Calculated properties

| compound | space group | functional | result |
|---|---|---|---|
| MgV2H6 | I4/mmm, No. 139 | r2SCAN meta-GGA | volume 7.1 Å³ per atom |
| Mg5CdBi4 | P3m1, No. 156 | r2SCAN meta-GGA | energy of formation -0.26 eV per atom |